Relaxed structures from a DFT study of Ta(NtBu)(NEt2)3 adsorbed on hydroxylated β-Ga2O3(010), with 5.8 terminal OH and 5.8 bridging OH per nm²

They can include metastable forms and reference structures, such as a clean host or a free molecule. Learned potentials proposed many of the starting structures, and made any amorphous part.

A slab (C16Ga72H87N4O132Ta), relaxed in r2SCAN+rVV10 with the first 96 atoms held:
312
Lattice="14.7104 0 0 -4.4115 14.0154 0 0 0 36" pbc="T T F"
H 5.008 3.412 5
H 8.441 8.084 5
H -2.836 12.756 5
H 7.893 0.431 5.139
H 9.498 3.09 5.079
H 11.326 5.103 5.139
H -1.779 7.761 5.079
H 0.048 9.774 5.139
H 1.654 12.433 5.079
H 12.635 1.206 5.336
H 1.358 5.877 5.336
H 4.791 10.549 5.336
O 10.323 3.502 5.364
O -0.954 8.173 5.364
O 2.478 12.845 5.364
O 8.291 1.228 5.535
O 11.724 5.899 5.535
O 0.447 10.571 5.535
O 13.489 1.048 5.75
O 2.212 5.719 5.75
O 5.645 10.391 5.75
O 5.102 3.71 5.909
O 8.535 8.382 5.909
O -2.743 13.053 5.909
H 9.914 0.889 6.333
H -1.364 5.561 6.333
H 2.069 10.233 6.333
H 1.033 0.65 6.401
H 2.525 4.18 6.381
H 4.466 5.321 6.401
H 5.958 8.852 6.381
H 7.899 9.993 6.401
H 9.391 13.524 6.381
H 6.854 3.917 6.567
H 10.287 8.589 6.567
H -0.99 13.261 6.567
Ga 7.335 1.66 7.008
Ga 10.814 2.934 6.998
Ga 10.768 6.331 7.008
Ga -0.463 7.606 6.998
Ga -0.509 11.003 7.008
Ga 2.97 12.278 6.998
O 10.57 1.066 7.053
O 0.916 1.293 7.136
O 2.615 3.455 7.065
O -0.707 5.738 7.053
O 4.349 5.965 7.136
O 6.048 8.127 7.065
O 2.726 10.41 7.053
O 7.782 10.637 7.136
O 9.481 12.798 7.065
O 5.57 1.182 7.155
Ga 13.85 2.091 7.242
O 7.525 3.516 7.152
O 12.559 3.455 7.205
O 9.003 5.854 7.155
Ga 2.572 6.763 7.242
O 1.282 8.126 7.205
O 10.958 8.188 7.152
O -2.274 10.526 7.155
Ga 6.005 11.435 7.242
O 4.715 12.798 7.205
O -0.319 12.86 7.152
Ga 4.351 2.613 7.259
Ga 7.784 7.285 7.259
Ga -3.493 11.957 7.259
Ga 8.394 4.597 8.533
Ga -2.884 9.269 8.533
Ga 0.549 13.941 8.533
Ga 9.758 0.061 8.556
Ga 1.77 0.637 8.643
O 8.154 1.129 8.585
O 3.483 1.302 8.596
O -0.02 3.383 8.602
O 9.978 3.512 8.553
Ga 1.696 4.046 8.585
Ga 13.19 4.732 8.556
Ga 5.202 5.309 8.643
O 11.587 5.801 8.585
O 6.916 5.973 8.596
O 3.413 8.055 8.602
O -1.3 8.184 8.553
Ga 5.129 8.718 8.585
Ga 1.913 9.404 8.556
Ga 8.636 9.98 8.643
O 0.309 10.472 8.585
O 10.349 10.645 8.596
O 6.846 12.727 8.602
O 2.133 12.855 8.553
Ga 8.562 13.39 8.585
O 13.198 1.173 8.746
O 1.921 5.845 8.746
O 5.354 10.517 8.746
O 4.974 3.508 8.767
O 8.407 8.18 8.767
O -2.871 12.852 8.767
O 10.548 1.047 10.041
O 7.614 3.642 10.046
O -0.729 5.72 10.04
O 11.047 8.317 10.048
O 2.709 10.388 10.038
O -0.234 12.992 10.044
O 5.62 1.152 10.132
Ga 7.353 1.833 10.069
Ga 10.793 2.862 10.073
O 12.535 3.528 10.137
O 9.052 5.82 10.13
Ga 10.783 6.509 10.065
Ga -0.485 7.535 10.073
O 1.258 8.199 10.137
O -2.224 10.495 10.132
Ga -0.494 11.183 10.063
Ga 2.951 12.204 10.068
O 4.694 12.871 10.138
O 0.938 1.198 10.186
Ga 13.999 2.178 10.211
Ga 4.151 2.496 10.22
O 2.503 3.478 10.157
O 4.372 5.871 10.188
Ga 2.722 6.849 10.211
Ga 7.584 7.164 10.218
O 5.939 8.149 10.153
O 7.807 10.541 10.188
Ga 6.159 11.523 10.211
Ga -3.694 11.837 10.221
O 9.372 12.821 10.157
Ga 9.811 0.143 11.568
O 8.16 1.134 11.572
O -0.004 3.468 11.648
O 9.999 3.544 11.592
Ga 8.353 4.542 11.56
Ga -1.472 4.818 11.564
O 11.59 5.811 11.566
O 3.432 8.137 11.648
O -1.275 8.22 11.593
Ga 11.789 9.219 11.563
Ga 1.964 9.488 11.564
O 0.318 10.483 11.56
O 2.156 12.889 11.582
Ga 0.51 13.891 11.561
Ga 1.713 0.534 11.73
O 3.445 1.221 11.657
O 13.269 1.276 11.743
O 4.874 3.398 11.744
Ga 1.742 4.132 11.713
Ga 5.139 5.209 11.736
O 1.994 5.948 11.746
O 6.878 5.886 11.658
O 8.317 8.062 11.741
Ga 5.175 8.807 11.705
Ga 8.581 9.874 11.731
O 5.431 10.622 11.745
O 10.315 10.56 11.661
O -2.967 12.738 11.746
O 6.869 12.81 11.651
Ga 8.615 13.474 11.716
O 10.587 1.164 13.028
O 7.552 3.507 13
O -0.693 5.841 13.023
O 10.99 8.186 13.006
O 2.755 10.507 13.017
O -0.301 12.862 12.99
Ga 7.321 1.703 13.089
Ga 10.809 2.966 13.139
Ga 10.754 6.383 13.082
Ga -0.46 7.643 13.137
Ga -0.516 11.056 13.076
Ga 2.974 12.31 13.122
O 5.607 1.039 13.165
O 0.928 1.216 13.247
Ga -0.68 2.285 13.229
O 12.523 3.641 13.159
O 9.043 5.704 13.165
Ga 2.754 6.964 13.231
O 1.254 8.313 13.157
O -2.228 10.38 13.17
Ga 6.198 11.626 13.231
O 4.69 12.979 13.161
Ga 4.122 2.411 13.259
O 2.533 3.499 13.268
O 4.361 5.895 13.26
Ga 7.553 7.081 13.253
O 5.968 8.168 13.25
O 7.806 10.557 13.254
Ga 10.998 11.76 13.268
O 9.406 12.842 13.272
Ga 9.927 0.258 14.537
Ga 8.179 4.391 14.511
Ga -1.357 4.935 14.528
Ga 11.624 9.063 14.52
Ga 2.089 9.624 14.535
Ga 0.331 13.725 14.521
O 3.523 1.147 14.637
O 8.158 1.06 14.618
O 5.002 3.487 14.643
O -0.065 3.575 14.581
O 11.586 5.734 14.608
O 6.958 5.817 14.63
O 8.445 8.155 14.635
O 3.369 8.252 14.597
O 0.32 10.407 14.594
O 10.404 10.493 14.641
O 2.077 12.906 14.644
O 6.806 12.909 14.591
O 13.198 1.287 14.733
O 9.913 3.553 14.678
O 1.916 5.963 14.731
O -1.349 8.223 14.686
O 5.382 10.614 14.738
O -2.833 12.835 14.664
Ga 1.758 0.679 14.815
Ga 1.68 4.091 14.805
Ga 5.192 5.344 14.825
Ga 5.123 8.753 14.794
Ga 8.64 10.01 14.817
Ga 8.549 13.434 14.809
H 5.679 3.076 15.212
H 9.084 7.733 15.237
H -2.143 12.433 15.228
H 8.039 1.713 15.346
H 11.463 6.4 15.328
H 0.194 11.1 15.298
H 2.182 12.183 15.336
H 13.865 1.465 15.444
H 10.005 2.826 15.362
H -1.274 7.479 15.355
H 2.552 6.154 15.46
H 6.02 10.806 15.465
O 7.435 3.303 15.87
O 10.884 7.97 15.877
O -0.386 12.607 15.851
O 10.281 1.311 16.029
O -1.006 5.971 16.033
O 2.422 10.727 15.998
O 0.743 1.145 16.24
O 4.223 5.745 16.297
O 7.692 10.435 16.294
H 11.133 1.152 16.444
O 2.173 3.549 16.448
H -0.134 5.836 16.416
O 5.66 8.095 16.378
O 9.036 12.874 16.45
H 3.155 10.546 16.594
H 1.137 1.932 16.655
H 2.989 3.989 16.724
H 4.614 6.545 16.69
H 6.471 8.521 16.683
H 8.088 11.24 16.677
H 9.859 13.293 16.73
H 7.519 3.609 16.776
H 0.687 7.955 16.843
H 11.137 8.174 16.782
H -0.042 12.773 16.754
H 5.614 0.838 16.946
H 4.657 12.055 16.91
H -0.616 9.803 16.993
H 2.383 8.369 17.141
H 2.45 13.621 17.101
H 3.572 1.404 17.534
C 1.496 7.91 17.578
C 6.182 0.234 17.677
H 6.208 12.408 17.688
H -1.809 13.954 17.687
H 1.726 6.856 17.762
C 5.124 12.435 17.824
H 4.821 13.476 17.948
H 7.786 1.646 17.955
H 4.731 9.684 18.004
C -0.707 10.06 18.06
H -1.01 11.116 18.076
C 3.15 0.696 18.25
H -2.791 9.547 18.267
N 0.863 13.362 18.413
H -1.703 8.159 18.468
C 7.003 1.174 18.553
C -1.829 9.224 18.676
N 0.58 9.952 18.741
H 6.263 10.11 18.764
H 2.428 1.244 18.858
C 1.106 8.601 18.882
C 5.177 10.154 18.883
H 6.396 1.96 19.008
C 4.7 11.598 19.04
C 4.206 0.058 19.138
N 3.267 11.621 19.157
H 7.489 0.602 19.347
Ta 1.494 11.647 19.305
H 0.372 7.977 19.41
H 1.983 8.652 19.533
H 4.643 0.813 19.804
H -1.871 9.356 19.76
H 4.891 9.567 19.759
H -0.703 13.357 19.802
H 6.419 12.245 20.199
C 5.331 12.205 20.299
H 4.96 13.219 20.462
H -0.901 11.458 20.862
H 5.089 11.6 21.175
N 1.133 11.821 21.243
H 0.054 9.312 21.628
H 6.533 0.347 21.678
C -0.202 11.449 21.71
H 3.044 12.092 22.009
C 2.014 12.299 22.302
C -0.25 10.068 22.354
H -0.578 12.21 22.407
C 1.853 13.792 22.569
H -1.259 9.835 22.702
H 5.234 0.026 22.83
H 0.423 10.007 23.211
H 1.825 11.737 23.226
H 6.907 0.098 23.391

A slab (C16Ga72H87N4O132Ta), relaxed in r2SCAN+rVV10 with the first 96 atoms held:
312
Lattice="14.7104 0 0 -4.4115 14.0154 0 0 0 36" pbc="T T F"
H 5.008 3.412 5
H 8.441 8.084 5
H -2.836 12.756 5
H 7.893 0.431 5.139
H 9.498 3.09 5.079
H 11.326 5.103 5.139
H -1.779 7.761 5.079
H 0.048 9.774 5.139
H 1.654 12.433 5.079
H 12.635 1.206 5.336
H 1.358 5.877 5.336
H 4.791 10.549 5.336
O 10.323 3.502 5.364
O -0.954 8.173 5.364
O 2.478 12.845 5.364
O 8.291 1.228 5.535
O 11.724 5.899 5.535
O 0.447 10.571 5.535
O 13.489 1.048 5.75
O 2.212 5.719 5.75
O 5.645 10.391 5.75
O 5.102 3.71 5.909
O 8.535 8.382 5.909
O -2.743 13.053 5.909
H 9.914 0.889 6.333
H -1.364 5.561 6.333
H 2.069 10.233 6.333
H 1.033 0.65 6.401
H 2.525 4.18 6.381
H 4.466 5.321 6.401
H 5.958 8.852 6.381
H 7.899 9.993 6.401
H 9.391 13.524 6.381
H 6.854 3.917 6.567
H 10.287 8.589 6.567
H -0.99 13.261 6.567
Ga 7.335 1.66 7.008
Ga 10.814 2.934 6.998
Ga 10.768 6.331 7.008
Ga -0.463 7.606 6.998
Ga -0.509 11.003 7.008
Ga 2.97 12.278 6.998
O 10.57 1.066 7.053
O 0.916 1.293 7.136
O 2.615 3.455 7.065
O -0.707 5.738 7.053
O 4.349 5.965 7.136
O 6.048 8.127 7.065
O 2.726 10.41 7.053
O 7.782 10.637 7.136
O 9.481 12.798 7.065
O 5.57 1.182 7.155
Ga 13.85 2.091 7.242
O 7.525 3.516 7.152
O 12.559 3.455 7.205
O 9.003 5.854 7.155
Ga 2.572 6.763 7.242
O 1.282 8.126 7.205
O 10.958 8.188 7.152
O -2.274 10.526 7.155
Ga 6.005 11.435 7.242
O 4.715 12.798 7.205
O -0.319 12.86 7.152
Ga 4.351 2.613 7.259
Ga 7.784 7.285 7.259
Ga -3.493 11.957 7.259
Ga 8.394 4.597 8.533
Ga -2.884 9.269 8.533
Ga 0.549 13.941 8.533
Ga 9.758 0.061 8.556
Ga 1.77 0.637 8.643
O 8.154 1.129 8.585
O 3.483 1.302 8.596
O -0.02 3.383 8.602
O 9.978 3.512 8.553
Ga 1.696 4.046 8.585
Ga 13.19 4.732 8.556
Ga 5.202 5.309 8.643
O 11.587 5.801 8.585
O 6.916 5.973 8.596
O 3.413 8.055 8.602
O -1.3 8.184 8.553
Ga 5.129 8.718 8.585
Ga 1.913 9.404 8.556
Ga 8.636 9.98 8.643
O 0.309 10.472 8.585
O 10.349 10.645 8.596
O 6.846 12.727 8.602
O 2.133 12.855 8.553
Ga 8.562 13.39 8.585
O 13.198 1.173 8.746
O 1.921 5.845 8.746
O 5.354 10.517 8.746
O 4.974 3.508 8.767
O 8.407 8.18 8.767
O -2.871 12.852 8.767
O 10.55 1.043 10.05
O 7.618 3.641 10.05
O -0.728 5.719 10.036
O 11.044 8.313 10.043
O 2.712 10.388 10.034
O -0.233 12.991 10.043
O 5.624 1.151 10.135
Ga 7.36 1.833 10.077
Ga 10.795 2.859 10.069
O 12.536 3.529 10.137
O 9.052 5.822 10.132
Ga 10.785 6.504 10.069
Ga -0.482 7.533 10.067
O 1.261 8.197 10.133
O -2.226 10.494 10.129
Ga -0.495 11.182 10.062
Ga 2.952 12.203 10.067
O 4.695 12.869 10.142
O 0.937 1.197 10.187
Ga 14.001 2.182 10.213
Ga 4.153 2.496 10.221
O 2.504 3.474 10.157
O 4.373 5.866 10.188
Ga 2.726 6.847 10.21
Ga 7.585 7.167 10.219
O 5.939 8.15 10.155
O 7.806 10.547 10.19
Ga 6.154 11.52 10.215
Ga -3.694 11.836 10.216
O 9.372 12.823 10.151
Ga 9.813 0.142 11.583
O 8.167 1.129 11.579
O 10.001 3.54 11.585
Ga 8.354 4.544 11.569
Ga -1.468 4.819 11.561
O 11.59 5.805 11.572
O 3.438 8.132 11.642
O -1.276 8.223 11.581
Ga 11.784 9.214 11.555
Ga 1.969 9.482 11.556
O 0.323 10.482 11.554
O 2.158 12.885 11.585
Ga 0.514 13.89 11.557
Ga 1.715 0.534 11.729
O 3.451 1.218 11.661
O 13.258 1.288 11.748
O 4.878 3.392 11.748
O -0.003 3.466 11.651
Ga 1.745 4.126 11.716
Ga 5.144 5.204 11.734
O 1.995 5.942 11.74
O 6.877 5.886 11.654
O 8.304 8.074 11.745
Ga 5.179 8.803 11.714
Ga 8.568 9.886 11.745
O 10.309 10.56 11.653
O -2.958 12.737 11.736
O 6.864 12.814 11.665
Ga 8.606 13.487 11.694
O 5.437 10.62 11.753
O 7.56 3.494 13
O -0.68 5.838 13.007
O 10.993 8.184 12.996
O 2.762 10.498 13.009
O -0.309 12.86 12.983
O 10.593 1.172 13.06
Ga 7.345 1.69 13.111
Ga 10.808 2.98 13.131
Ga 10.745 6.382 13.088
Ga -0.458 7.641 13.12
O 1.26 8.304 13.14
Ga -0.517 11.053 13.065
Ga 2.981 12.3 13.119
O 5.625 1.029 13.179
O 0.92 1.215 13.245
Ga -0.682 2.287 13.24
O 12.528 3.634 13.176
O 9.037 5.703 13.158
Ga 2.758 6.951 13.224
O -2.232 10.39 13.157
Ga 6.184 11.633 13.25
Ga 10.989 11.753 13.241
O 9.407 12.846 13.227
O 4.692 12.982 13.173
Ga 4.134 2.411 13.267
O 2.534 3.49 13.272
O 4.357 5.878 13.255
Ga 7.551 7.069 13.251
O 5.967 8.166 13.265
O 7.799 10.571 13.279
Ga 8.147 4.362 14.544
Ga -1.338 4.956 14.527
Ga 11.634 9.069 14.503
Ga 2.086 9.596 14.513
Ga 0.333 13.723 14.504
Ga 9.935 0.293 14.581
O 3.528 1.136 14.631
O -0.065 3.577 14.589
O 6.936 5.801 14.611
O 11.609 5.759 14.611
O 8.456 8.14 14.624
O 3.373 8.234 14.582
O 0.322 10.391 14.574
O 10.395 10.482 14.615
O 2.051 12.863 14.642
O 6.797 12.936 14.638
O 8.189 1.05 14.652
O 5.007 3.476 14.66
O 9.918 3.597 14.659
O 1.927 5.959 14.732
O -1.337 8.243 14.652
O 5.356 10.622 14.746
O -2.885 12.831 14.679
Ga 1.758 0.678 14.81
O 13.232 1.246 14.791
Ga 1.685 4.089 14.81
Ga 5.178 5.333 14.827
Ga 5.119 8.745 14.81
Ga 8.636 9.999 14.84
Ga 8.571 13.388 14.783
H -2.117 12.457 15.168
H 8 1.749 15.348
H 5.665 3.067 15.256
H 11.496 6.443 15.317
H -1.228 7.509 15.334
H 9.019 7.69 15.273
H 0.176 11.031 15.309
H 2.14 12.13 15.321
H 10.023 2.935 15.385
H 13.941 1.41 15.472
H 2.577 6.145 15.453
H 6.009 10.784 15.468
O -0.479 12.584 15.795
O 7.434 3.223 15.858
O 10.931 8.011 15.888
O -0.943 6.049 15.98
O 2.405 10.635 16.018
O 10.475 1.38 16.091
H 11.438 1.492 16.069
H 10.165 12.453 16.176
O 9.208 12.557 16.248
O 0.819 1.192 16.259
O 4.213 5.777 16.287
O 7.623 10.331 16.307
H -0.08 5.902 16.378
O 5.615 8.178 16.442
H 3.252 10.49 16.449
H 3.909 12.86 16.412
O 2.18 3.565 16.457
H 8.39 5.665 16.489
H 1.242 1.99 16.631
H 6.091 0.742 16.667
H 7.906 3.261 16.733
H 2.996 3.999 16.741
H 4.618 6.566 16.692
H 6.43 8.614 16.725
H 8.021 11.126 16.701
H -0.37 12.854 16.711
H 10.142 5.457 16.819
H 11.245 8.18 16.78
H 5.54 13.152 16.999
C 9.179 5.74 17.244
H 1.697 13.077 17.253
C 4.493 13.091 17.32
H 13.383 0.967 17.401
H -0.874 3.295 17.472
H 12.329 4.229 17.504
H 9.214 6.795 17.529
C 6.057 0.108 17.56
H 7.609 13.919 17.692
H 4.804 11.005 17.821
N 8.529 0.366 17.865
H 6.722 4.749 18.034
H 5.106 0.281 18.073
C 13.132 3.819 18.124
C 12.664 0.654 18.167
N 9.083 3.469 18.173
C 4.383 11.906 18.28
Ta 9.835 1.821 18.406
C 7.216 0.453 18.485
C 8.85 4.871 18.465
N 11.829 1.763 18.598
H -1.046 4.658 18.579
H 3.349 11.693 18.557
H 7.084 1.477 18.846
C 7.376 5.101 18.836
H 9.565 13.118 18.842
H 7.178 6.165 18.991
C 12.548 2.888 19.178
H 4.947 12.096 19.196
H 10.804 5.318 19.292
C 9.049 13.977 19.271
H 2.744 13.829 19.38
C 9.758 5.35 19.606
H 14.217 0.622 19.697
H 7.112 4.567 19.749
H 13.344 2.528 19.841
H 11.855 3.444 19.817
H 9.515 6.38 19.881
H 8.402 13.635 20.08
H 6.18 13.867 20.111
N 9.498 1.603 20.367
H 9.643 4.724 20.488
H 8.232 3.173 20.764
C 10.154 0.428 20.935
H 3.97 13.207 21.14
C 8.684 2.346 21.308
H 11.012 0.727 21.558
H 7.849 1.73 21.675
C 4.836 13.51 21.731
H 5.387 12.612 22.015
H 10.321 3.471 22.185
C 9.461 2.881 22.51
H 4.471 13.977 22.647
H 9.834 2.074 23.143
H 8.82 3.515 23.127

A slab (C16Ga72H87N4O132Ta), relaxed in r2SCAN+rVV10 with the first 96 atoms held:
312
Lattice="14.7104 0 0 -4.4115 14.0154 0 0 0 36" pbc="T T F"
H 5.008 3.412 5
H 8.441 8.084 5
H -2.836 12.756 5
H 7.893 0.431 5.139
H 9.498 3.09 5.079
H 11.326 5.103 5.139
H -1.779 7.761 5.079
H 0.048 9.774 5.139
H 1.654 12.433 5.079
H 12.635 1.206 5.336
H 1.358 5.877 5.336
H 4.791 10.549 5.336
O 10.323 3.502 5.364
O -0.954 8.173 5.364
O 2.478 12.845 5.364
O 8.291 1.228 5.535
O 11.724 5.899 5.535
O 0.447 10.571 5.535
O 13.489 1.048 5.75
O 2.212 5.719 5.75
O 5.645 10.391 5.75
O 5.102 3.71 5.909
O 8.535 8.382 5.909
O -2.743 13.053 5.909
H 9.914 0.889 6.333
H -1.364 5.561 6.333
H 2.069 10.233 6.333
H 1.033 0.65 6.401
H 2.525 4.18 6.381
H 4.466 5.321 6.401
H 5.958 8.852 6.381
H 7.899 9.993 6.401
H 9.391 13.524 6.381
H 6.854 3.917 6.567
H 10.287 8.589 6.567
H -0.99 13.261 6.567
Ga 7.335 1.66 7.008
Ga 10.814 2.934 6.998
Ga 10.768 6.331 7.008
Ga -0.463 7.606 6.998
Ga -0.509 11.003 7.008
Ga 2.97 12.278 6.998
O 10.57 1.066 7.053
O 0.916 1.293 7.136
O 2.615 3.455 7.065
O -0.707 5.738 7.053
O 4.349 5.965 7.136
O 6.048 8.127 7.065
O 2.726 10.41 7.053
O 7.782 10.637 7.136
O 9.481 12.798 7.065
O 5.57 1.182 7.155
Ga 13.85 2.091 7.242
O 7.525 3.516 7.152
O 12.559 3.455 7.205
O 9.003 5.854 7.155
Ga 2.572 6.763 7.242
O 1.282 8.126 7.205
O 10.958 8.188 7.152
O -2.274 10.526 7.155
Ga 6.005 11.435 7.242
O 4.715 12.798 7.205
O -0.319 12.86 7.152
Ga 4.351 2.613 7.259
Ga 7.784 7.285 7.259
Ga -3.493 11.957 7.259
Ga 8.394 4.597 8.533
Ga -2.884 9.269 8.533
Ga 0.549 13.941 8.533
Ga 9.758 0.061 8.556
Ga 1.77 0.637 8.643
O 8.154 1.129 8.585
O 3.483 1.302 8.596
O -0.02 3.383 8.602
O 9.978 3.512 8.553
Ga 1.696 4.046 8.585
Ga 13.19 4.732 8.556
Ga 5.202 5.309 8.643
O 11.587 5.801 8.585
O 6.916 5.973 8.596
O 3.413 8.055 8.602
O -1.3 8.184 8.553
Ga 5.129 8.718 8.585
Ga 1.913 9.404 8.556
Ga 8.636 9.98 8.643
O 0.309 10.472 8.585
O 10.349 10.645 8.596
O 6.846 12.727 8.602
O 2.133 12.855 8.553
Ga 8.562 13.39 8.585
O 13.198 1.173 8.746
O 1.921 5.845 8.746
O 5.354 10.517 8.746
O 4.974 3.508 8.767
O 8.407 8.18 8.767
O -2.871 12.852 8.767
O 10.55 1.048 10.039
O 7.615 3.645 10.048
O -0.726 5.718 10.036
O 11.046 8.318 10.047
O 2.705 10.39 10.038
O -0.232 12.986 10.046
O 5.619 1.15 10.13
Ga 7.35 1.837 10.065
Ga 10.793 2.863 10.072
O 12.536 3.527 10.137
O 9.055 5.822 10.132
Ga 10.786 6.51 10.068
Ga -0.483 7.533 10.07
O 1.261 8.198 10.138
O -2.224 10.495 10.133
Ga -0.491 11.177 10.071
Ga 2.949 12.205 10.07
O 4.691 12.871 10.136
O 0.94 1.199 10.188
Ga 14 2.177 10.212
Ga 4.152 2.493 10.219
O 2.507 3.477 10.153
O 4.375 5.869 10.189
Ga 2.726 6.85 10.212
Ga 7.586 7.165 10.221
O 5.94 8.148 10.156
O 7.805 10.54 10.186
Ga 6.156 11.521 10.211
Ga -3.693 11.839 10.219
O 9.37 12.822 10.156
Ga 9.808 0.144 11.562
O 8.16 1.14 11.564
O 10.003 3.547 11.592
Ga 8.358 4.546 11.562
Ga -1.469 4.817 11.561
O 11.594 5.811 11.568
O -1.275 8.22 11.585
Ga 11.789 9.219 11.564
Ga 1.967 9.486 11.563
O 0.317 10.479 11.573
O 6.862 12.81 11.646
O 2.155 12.891 11.587
Ga 0.508 13.886 11.56
Ga 1.707 0.538 11.738
O 3.446 1.215 11.658
O 13.272 1.278 11.748
O 4.885 3.392 11.742
O -0.001 3.466 11.65
Ga 1.742 4.134 11.705
Ga 5.149 5.204 11.733
O 1.998 5.949 11.747
O 6.885 5.888 11.663
O 3.437 8.136 11.65
O 8.317 8.063 11.746
Ga 5.182 8.801 11.715
Ga 8.581 9.876 11.728
O 5.424 10.618 11.742
O 10.313 10.562 11.655
O -2.969 12.742 11.743
Ga 8.607 13.476 11.711
O 10.589 1.167 13.02
O 7.557 3.515 13.004
O -0.675 5.84 13.007
O 10.989 8.188 13.002
O 2.75 10.509 13.015
O -0.289 12.851 13.001
Ga 7.323 1.711 13.08
Ga 10.819 2.968 13.136
Ga 10.767 6.385 13.091
Ga -0.461 7.645 13.129
Ga -0.517 11.047 13.094
Ga 2.965 12.313 13.131
O 5.612 1.037 13.164
Ga -0.678 2.288 13.236
O 2.539 3.496 13.248
O 12.532 3.644 13.161
O 9.055 5.706 13.175
Ga 2.759 6.952 13.236
O 1.259 8.307 13.161
O -2.232 10.384 13.17
O 7.79 10.555 13.244
Ga 6.184 11.624 13.229
O 4.681 12.981 13.156
O 0.93 1.221 13.264
Ga 4.124 2.409 13.256
O 4.37 5.887 13.256
Ga 7.569 7.085 13.268
O 5.977 8.168 13.268
Ga 10.987 11.756 13.256
O 9.398 12.844 13.263
Ga 9.921 0.258 14.523
Ga 8.192 4.391 14.519
Ga -1.337 4.956 14.523
Ga 11.62 9.063 14.528
Ga 2.093 9.61 14.526
Ga 0.34 13.733 14.513
O 3.529 1.142 14.63
O 8.157 1.062 14.603
O 5.007 3.487 14.646
O -0.062 3.576 14.6
O 11.605 5.746 14.619
O 6.971 5.82 14.643
O 3.374 8.238 14.59
O 0.33 10.41 14.622
O 10.382 10.492 14.619
O -2.839 12.829 14.639
O 6.802 12.913 14.579
O 13.196 1.286 14.739
O 9.928 3.548 14.683
O -1.342 8.247 14.659
O 8.457 8.157 14.659
O 5.357 10.624 14.74
O 2.076 12.903 14.67
Ga 1.765 0.669 14.829
Ga 1.694 4.071 14.794
Ga 5.206 5.344 14.82
O 1.954 5.936 14.758
Ga 5.122 8.753 14.808
Ga 8.624 10.018 14.81
Ga 8.547 13.428 14.803
H 5.675 3.073 15.223
H 9.131 7.756 15.241
H -2.196 12.404 15.234
H 8.033 1.723 15.326
H 10.001 2.801 15.349
H 11.491 6.443 15.32
H -1.241 7.513 15.343
H 0.201 11.069 15.346
H 2.173 12.168 15.348
H 6.039 10.791 15.444
H 13.839 1.469 15.464
H 2.625 6.107 15.465
O 7.446 3.289 15.867
O 10.919 7.977 15.884
O -0.392 12.64 15.871
O 10.271 1.289 16.03
O -0.952 6.046 15.978
O 2.496 10.675 16.001
O 7.6 10.473 16.231
O 0.788 1.06 16.301
O 4.239 5.775 16.287
H 3.405 10.588 16.305
H 11.14 1.147 16.417
O 2.251 3.386 16.36
H -0.093 5.943 16.4
O 5.619 8.177 16.438
O 9.039 12.871 16.442
H 3.102 3.752 16.626
H 1.184 1.86 16.692
H 4.633 6.577 16.676
H 6.44 8.598 16.723
H -2.833 10.572 16.705
H 7.997 11.252 16.657
H 9.866 13.292 16.712
H 7.667 3.513 16.776
H 11.255 8.145 16.79
H -0.262 12.905 16.785
H 10.331 5.241 16.907
H 11.493 3.321 17.053
H 13.132 3.989 17.122
H -0.249 8.481 17.339
H 1.257 7.597 17.535
H 9.668 9.624 17.534
C 12.363 3.471 17.696
C -2.563 10.883 17.718
H 9.875 6.661 17.837
H -1.483 10.78 17.843
H -2.834 11.94 17.81
H 1.828 5.558 17.914
C 10.184 5.62 17.931
H 12.746 2.488 17.983
H 8.112 5.062 18.115
C 0.455 8.111 18.087
H 0.408 4.548 18.221
H 1.612 9.928 18.155
H 9.229 3.747 18.545
C 9.9 10.074 18.499
H 9.53 11.101 18.492
C 9.064 4.826 18.601
C 1.202 5.128 18.698
N 11.441 5.607 18.671
N 11.871 8.667 18.684
C 1.053 9.29 18.843
C 11.406 10.034 18.759
C 11.996 4.279 18.935
N -0.249 7.154 18.944
H 1.833 4.43 19.253
H 9.369 9.513 19.272
H 0.258 9.885 19.299
Ta -2.193 7.126 19.366
H 11.298 3.699 19.555
H 12.896 4.405 19.556
C 0.63 6.196 19.616
H 1.728 8.963 19.636
H 8.966 5.1 19.654
H 1.451 6.734 20.112
C -3.024 10.606 20.155
H -3.417 11.622 20.242
H 0.064 5.717 20.425
H -1.95 10.634 20.351
H 9.544 7.374 20.868
H 11.21 9.981 20.913
H 10.952 5.36 21.224
H -0.605 9.061 21.17
N 12.262 6.994 21.36
C 11.1 6.24 21.852
C 9.807 7.051 21.879
H 0.198 7.684 21.92
C -0.557 8.456 22.075
H 8.982 6.455 22.276
C -1.902 7.847 22.411
H 9.905 7.943 22.501
H -2.607 8.653 22.665
H 11.326 5.873 22.862
H -0.226 9.101 22.891
H -1.798 7.239 23.322
